At the detailed balance with unit sticking on optB88-vdW//rev-vdW-DF2 level, CH3Cl on the silicon-terminated (021) surface of C49-phase TiSi2 (lattice parameters a < c < b) (remark: the same calculation in rev-vdW-DF2 missed its lab check on binding energies) shows a log₁₀ of the desorption rate coefficient in s⁻¹ at 200 °C of 11.2, a log₁₀ of the desorption rate coefficient in s⁻¹ at 300 °C of 11.6 and a log₁₀ of the desorption rate coefficient in s⁻¹ at 400 °C of 11.9.
At the r²SCAN level, a nearest-neighbor H(i)–Si(Hf) pair in zircon-type hafnium silicate (charge -1, C1 symmetry, local vibrational mode: the 4th highest of 4, mainly a stretch of O-Si, in a phonon gap) (remark: its lab check passed, but had no case like this) shows a Δω_harm (²⁸Si→³⁰Si at defect Si) of -5.0 cm^-1 and a harmonic isotopic shift on replacing ¹⁶O with ¹⁸O at a site 1.72 Å from the defect's Si of -13.9 cm^-1.
At the rev-vdW-DF2//r²SCAN+rVV10 level, the reaction N-H* + SiCl4 → N-SiCl3* + HCl on amorphous Si2N2O surface terminated with 1.7 NH2, 3.4 OH and 3.4 NH groups per nm² (1.18 nm² cell) (remark: not checked against measurements; its edge-sharing tetrahedra may be unusually reactive; one patch of a glass that a learned potential made; the adsorbed by-product has given its proton to another atom; the slab has a lower form) shows an E(adsorbed products) − E(separated reactants) of -0.86 eV and a desorption energy E_des of the gas-phase product of 0.81 eV.
According to r²SCAN, the 10 non-hydroxyl O atoms (those within 4 Å of the defect) at interstitial H (charge -1; as a hydroxyl; nearest metals Ga at 2.4 Å, Ga at 2.5 Å, Zn at 2.5 Å, Zn at 2.7 Å and In at 2.9 Å) in low-density a-InGaZnO4 (ρ = 5.53 g/cm³) (remark: not checked against measurements; a learned potential made the glass; metals trap two of the electrons, and in HSE06 such forms are almost never as stable as charge +1; includes a lasting rearrangement of the glass; without the cell's charged background, about 0.2 eV higher per unit of positive charge) has a mean O 1s binding energy shift in the initial-state approximation, relative to the same atoms without the defect of 0.15 eV.
According to r²SCAN-D4//ωB97X-D3(BJ), the gas-phase dissociative electron attachment e⁻ + SF3Cl → SF3 + Cl⁻ (remark: not checked against measurements) has a minimum energy thermochemically required for the reaction at 0 K of -1.20 eV.
At the r²SCAN + SOC + Boltzmann transport with a constant mean free path level, Ca3Ni4Ga4 (I-43m) (r2SCAN structure) (remark: not checked against measurements) shows a transverse Lorentz-force magnetoresistance Δρ/ρ (mean over three axes, B × MFP = 100 T nm) of 2.7 %, a transverse Lorentz-force magnetoresistance Δρ/ρ (mean over three axes, B × MFP = 1000 T nm) of 85 %, a longitudinal orbital MR ratio [ρ(B) − ρ(0)]/ρ(0) at Bℓ = 100 T nm, three-axis mean of 1.3 % and a longitudinal orbital MR ratio [ρ(B) − ρ(0)]/ρ(0) at Bℓ = 1000 T nm, three-axis mean of 21 %.
At the ωB97M-V//ωB97X-D3(BJ) level, gaseous POF2⁺ (cation of: difluorooxophosphorus) shows a spin degeneracy of the electronic ground state of 1.
According to r²SCAN+rVV10, V_N–O_B pair in isolated 1L h-BN (remark: the same atoms are lower as another defect; the conduction band edge is a weakly bound state; such values missed their lab check) has a (0/1+) donor level below the conduction band of 5.46 eV and a (1−/0) acceptor level below the conduction band of 0.90 eV.
According to r²SCAN-D4/SMD//B3LYP-D4, aqueous Si–N bond cleavage by HF2⁻ at a Si(NH2)-NH corner site of the Si4(NH)6 cage model of silicon nitride (other corners H-terminated) (3 further explicit waters, etchant at 1 mol/L, associative path) (remark: this method missed its lab check; the change with temperature is unreliable; ωB97M-V's Si-N barriers are far below those from measured etch rates) has a log10 of the per-bond transition state theory rate in s⁻¹ at 80 °C in 1 M etchant of 6.3.
According to LDA on r²SCAN+rVV10 geometries, a free-standing (101) film of 5 cation layers cut from tetragonal (P42/nmc) ZrO2 (indexed on a 3.6 × 3.6 × 5.2 Å cell, with 4 × (O replaced by 2 F) on each face per 45 Å² cell) (remark: not checked against measurements) has an energy of the parent bulk crystal relative to the bulk monoclinic (P21/c) phase of 54.7 meV per cation.
According to transition-state theory with Eckart tunneling on ωB97M-V//ωB97X-D3(BJ), the bimolecular oxidative-addition reaction between RhCl(PF3)2(g) and H2(g) producing RhH2Cl(PF3)2(g) (remark: this method missed its lab check on rates; in ωB97M-V at 300 °C it's limited by collisions, so only an upper bound; overstated, as the saddle lies below the reactants; may be far slower at low pressure) has a log10 of the high-pressure-limit rate constant (cm³ molecule⁻¹ s⁻¹) at 100 °C of -8.8, a log10 of the high-pressure-limit rate constant (cm³ molecule⁻¹ s⁻¹) at 200 °C of -8.8, a log10 of the high-pressure-limit rate constant (cm³ molecule⁻¹ s⁻¹) at 300 °C of -9.0 and a log10 of the high-pressure-limit rate constant (cm³ molecule⁻¹ s⁻¹) at 400 °C of -9.4.
According to a collision-limit estimate on r²SCAN-D4//PBE0-D3(BJ) with Lindemann falloff, the gas-phase reaction Al(acac)I2 → AlI2 + acac (acac: acetylacetonate) (remark: not checked against measurements) has a log₁₀ kub (s⁻¹), upper bound at T = 300 °C and p(N2) = 100 Pa of -28.5.
At the rev-vdW-DF2//r²SCAN+rVV10 level, the reaction [C4H9S]* + Ru(C6H6)(chd) → [C4H9S]Ru(C6H6)* + chd (Ru(C6H6)(chd) = (benzene)(1,3-cyclohexadiene)ruthenium) at a full inhibitor layer of butanethiol (bound by BuSH → C4H9S* + ½ H2; 5.6 per nm²), less one molecule per cell, on bare TiN(100) (1.78 nm² cell) (remark: not checked against measurements; the reference layer relaxed to a lower form) shows a reaction energy between isolated reactants and isolated products of 2.55 eV.
According to ωB97M(2) with measured sublimation enthalpies and rev-vdW-DF2's formation energy of the solid, the reaction Ti(N(CH3)2)2Cl2(g) + 13 AlH(CH3)2(g) → Al3Ti(s) + 2 Al(N(CH3)2)(CH3)2(g) + 6 Al(CH3)3(g) + 2 Al(CH3)2Cl(g) + 13/2 H2(g) (remark: the same calculation in ωB97M-V missed its lab check) has an enthalpy change of the reaction at 298 K of -7.00 eV.
According to r²SCAN ΔSCF on r²SCAN+rVV10 geometries, a surface Ni atom (bonded to 4 Si, and to Cl and Mo of the adsorbate; 0.4 Å above the adsorbate-free surface's top heavy atom) beside intact adsorbed MoO2Cl2 on pristine (010) facet of Pnma NiSi (smallest lattice constant b) (coverage 0.89 per nm²) (remark: its lab check passed, but had no case like this; the thin slab distorts; the surface is metastable, as it has a lower form) has a Ni 2p3/2 core-level shift with respect to the substrate line of -0.84 eV, an initial-state contribution to the substrate-referenced nickel 2p3/2 binding-energy shift of -0.78 eV and a core-hole screening contribution to the Ni 2p3/2 BE shift relative to the substrate signal of -0.06 eV.
According to a mean-field microkinetic model on r²SCAN+rVV10//rev-vdW-DF2 (worse than guessing on published processes), RuSi growth by thermal ALD on CsCl-type RuSi(110) with Ru/Si termination (Ru(CO)5 pulsed first, SiH4 second) (doses: 10 Pa for 2 s then 100 Pa for 10 s, with 5 s purges) (remark: this model missed its lab check; growth from the precursor alone may be false; the model has no sink for the precursor's carbon, so any that stays limits growth; unlimited, CVD-like growth from an endless supply of gas, off the film's composition, with solid SiC favoured) has a net Ru gain per ALD cycle at a substrate temperature of 100 °C of 0.25 atoms/nm² and a net Si gain per ALD cycle at a substrate temperature of 100 °C of 0.38 atoms/nm².
At the ωB97X-D3(BJ) level, gaseous HfClBr⁺ (doublet, cation of: bromochlorohafnium) shows a Hirshfeld charge on Hf of 0.99 e, a Hirshfeld charge on Cl of -0.03 e, a Hirshfeld charge on Br of 0.03 e, an unpaired spin population on hafnium from Hirshfeld analysis of 0.97, an unpaired spin population on chlorine from Hirshfeld analysis of 0.01 and an unpaired spin population on bromine from Hirshfeld analysis of 0.01.
According to binary-encounter-Bethe (BEB) theory on Hartree-Fock orbitals with an ωB97M-V threshold, gaseous CHCl2Br (name: bromodichloromethane) (remark: not checked against measurements) has a total ionisation cross section σ_ion for 12 eV electrons of 0.195 Å², a total ionisation cross section σ_ion for 15 eV electrons of 1.64 Å², a total ionisation cross section σ_ion for 20 eV electrons of 4.43 Å², a total ionisation cross section σ_ion for 30 eV electrons of 8.28 Å², a total ionisation cross section σ_ion for 50 eV electrons of 11.4 Å² and a total ionisation cross section σ_ion for 70 eV electrons of 11.9 Å².
According to HISS, a Si dangling bond (backed by three Si) with N in place of the Si near the interface of nitrided SiO2 on Si(001) (1.4 Å into the Si from interface 1) (remark: one site in one model; shallow levels aren't counted) has an equilibrium charge state for any Fermi level position in the Si gap of 0.00 e.
According to RPBE-D3//r²SCAN+rVV10, ClF3 adsorbate on the clean (110) face of rutile-structured SnO2 (coverage 0.78 per nm², reacted: split into FCl (on O) and 2 × F (on Sn), 2 Cl-F bonds opened) (remark: not checked against measurements; depends on the slab's thickness; other products may be lower) has a reactive adsorption energy from the gas (negative if exothermic) of -3.54 eV.
At the HSE06 on r²SCAN+rVV10 geometries level, zinc blende GaN with Sc on 25% of the cation sites (stress-free, one quasi-random Ga36Sc12N48 cell) (remark: not checked against measurements) shows a VBO vs. wurtzite phase, anion-site alignment of -0.14 eV and a conduction-band offset relative to the wurtzite phase, aligned at the anions of -0.20 eV.
At the RPBE on r²SCAN+rVV10 geometries level, a tetragonal P4mm BaTiO3(001) ferroelectric capacitor with Rh(001) electrodes under short-circuit boundary conditions (17 cation planes thick, ending in TiO2, fcc Rh strained to fit the film, abrupt single-domain model) (remark: the same calculation in HSE06 missed its lab check; carriers spilled into the film in r2SCAN+rVV10, so barriers and fields reflect a pinned band edge, not the interface) shows a φBn at the interface where P points from the electrode into the film of 0.27 eV, an electron injection barrier at the electrode to which the polarization points of -0.29 eV, a hole Schottky barrier height with polarization pointing away from the interface of 1.62 eV and a hole barrier height for polarization directed toward the interface of 2.18 eV.
According to r²SCAN ΔSCF on r²SCAN+rVV10 geometries, an F atom (bonded to Si of the surface) of reacted BF3 (split into BF2 (on Si) and F (on Si)) on pristine p(2×2)-reconstructed Si(100) with buckled dimers (coverage 0.85 per nm²) (remark: not checked against measurements; other products may be lower) has a F 1s binding energy minus that of F bonded to B in gaseous BF3 of -4.19 eV, an initial-state contribution to the F 1s core-level shift relative to F bonded to B in gas-phase BF3 of -0.90 eV and a F 1s BE shift due to final-state effects, referenced to F bound to B in BF3 vapor of -3.29 eV.
At the HSE06 level, interstitial vanadium inside the layer in free-standing monolayer 2H-MoS2 shows an equilibrium charge state at midgap of 0.00 e, an upper end of the range of stable charges of 1 e and a lower end of the range of stable charges of -1 e.